Cd1 S2 Se2 Zn3 in #156 was studied in GGA-PBEsol, where its electron effective mass equals 0.12 electron masses. Within r²SCAN, Hg1 Sn1 Sr1 in #186 (+2% [0001] uniaxial strain, lateral dimensions fixed) is found to have a lowest optical phonon at the zone centre (negative if imaginary) of 42.44 cm⁻¹.